r²SCAN on HSE06 geometries run on monoclinic HfO2, vacancy–S defect pair (V_O–S_O), net charge -1, electron spin 1/2, host O sites with 3 bonds to Hf averaging 2.08 Å and 3 averaging 2.08 Å, symmetry close to C1 (remark: this charge is never the stable one) finished: total spin-up minus spin-down population of the Hf atoms = 0.68 electrons, total spin-up minus spin-down population of the O atoms = 0.29 electrons, total spin-up minus spin-down population of the S atoms = 0.04 electrons
DD-PBE0 on HSE06 geometries run on HfSiO4 (I41/amd), La on Hf's site next to Y on Hf's site, charge 0, spin 1, about C1 symmetry (remark: the defect's images may have set the spin's place) finished: total spin-up minus spin-down population of the Hf atoms = -0.03 electrons, total spin-up minus spin-down population of the La atoms = 0.02 electrons, total spin-up minus spin-down population of the O atoms = 2.05 electrons, total spin-up minus spin-down population of the Si atoms = -0.04 electrons, total spin-up minus spin-down population of the Y atoms = 0.00 electrons
DD-PBE0 on HSE06 geometries run on HfZrO4 (Pc), Y–Ti defect pair (Y_Zr–Ti_Hf), ferroelectric orthorhombic phase with alternating (001) planes of Hf and Zr, q = 0, S = 1/2, near-C1 symmetry (remark: a lower, rearranged state exists) finished: total spin-up minus spin-down population of the Hf atoms = 0.00 electrons, total spin-up minus spin-down population of the O atoms = 1.06 electrons, total spin-up minus spin-down population of the Ti atoms = -0.04 electrons, total spin-up minus spin-down population of the Y atoms = 0.00 electrons, total spin-up minus spin-down population of the Zr atoms = -0.01 electrons